DFT results

| Compound | Case | Theory | Remark | Result |
|---|---|---|---|---|
| Cl/Si0.5Ge0.5(100)-(2×1) (two Cl per dimer, one on each atom) | B2H6 adsorbed, 1.22 nm² of surface per supercell | transition-state theory on HSE06-D3(BJ)//r²SCAN+rVV10 | not checked against measurements; one random arrangement of the alloy | log10 of the molecular desorption rate constant in s⁻¹ at 150 °C 12.9 |
| single ruthenium adatom on one pseudomorphic layer of Ru on Mo(110) | - | r²SCAN+rVV10 | probably depends on the cell's size; the added element's arrangement is assumed | d(ad–Ru), shortest, most stable site 2.37 angstrom; adsorption height at the most stable site, measured from the clean surface's topmost atom 1.25 angstrom; Bader partial charge at the energetically preferred site -0.13 e; adatom local spin magnetic moment, magnitude, by Hirshfeld analysis at the energetically most favourable site 0.97 Bohr magnetons |
| clean AlN(10-10) slab | etch step *AlCl2 + Cl2(g) → *AlCl2-Cl + Cl (on 1 Al and 1 N) (Cl2 splitting its Cl-Cl bond; once the site has reacted with 2 Cl2), periodic surface cell, 0.93 nm² in area | HSE06-D3(BJ)//r²SCAN+rVV10 | not checked against measurements; a barrierless path may exist; a higher saddle may lie on the way; a lower path may exist; other bonds change too; the product is barely a minimum; the product isn't quite the equation's; the saddle covers only a later part of the step; the saddle covers only part of the step | backward reaction barrier 0.00 eV |
| a-HfO2 slab with 6.7 surface OH per nm² | reaction O-H* + Hf(MeCp)2Me2 → O-Hf(MeCp)Me2* + MeCpH (Hf(MeCp)2Me2 = dimethylbis(methylcyclopentadienyl)hafnium) at a full inhibitor layer of butanethiol (bound by BuSH + OH* → C4H9S* + H2O; 3.3 per nm²), less one molecule per cell,, cell footprint 1.19 nm², gas pressure set to 10 Pa | transition-state theory on optB88-vdW//r²SCAN+rVV10 | not checked against measurements; an unconfirmed saddle; one patch of a glass that a learned potential made; the separated products may be too high; with estimated vibrations | log10 of the net rate per site in s⁻¹ at 150 °C, ignoring competing reactions -4.3; log10 of the net rate per site in s⁻¹ at 250 °C, ignoring competing reactions -4.0; log10 of the net rate per site in s⁻¹ at 350 °C, ignoring competing reactions -3.8 |